Computed values

Ag$_{2}$GaInO$_{4}$ in C2/m, monoclinic by r²SCAN (remark: doubtful) -> hole mass (harmonic mean over directions) 0.812 m_e